1. (111) face-centered cubic cobalt surface, film thickness 6.1 Å: optB88-vdW electronic DOS in a window of about ±0.2 eV centered on the Fermi energy 1.347 states/eV per atom, spin polarisation in the vicinity of the Fermi level -78.19 %, highest spin magnetic moment among all atomic sites 1.673 μB